Formula, Space group, System, Theory, Result
SrMgZnGa2 intermetallic, No. 119, -, PBEsol+D3(BJ), ΔH_f -0.4 eV per atom
ordered ZrSe1.5Te0.5, No. 9, "two-dimensional crystal, 2 layers", r2SCAN+D3(BJ), IP 5.5 eV